First-principles data

hybrid DFT (HSE06) predicts that hafnium-site tin adjacent to oxygen-site fluorine (SnHf–FO) in monoclinic hafnium oxide (charge 0, spin 1/2, on the O site with 3 Hf at a mean 2.08 Å, about C1 symmetry, nucleus: Hf with 7 O at 2.01 to 2.29 Å, 3.84 Å from the atom with the most spin) (remark: this charge is never the stable one; the isotropic part lacks core polarization) has a hafnium-177 hyperfine interaction tensor eigenvalue closest to zero of 6.37 MHz, a hafnium-177 hyperfine interaction tensor eigenvalue with the middle absolute value of 6.94 MHz and a ¹⁷⁷Hf A-tensor eigenvalue of largest magnitude of 8.27 MHz.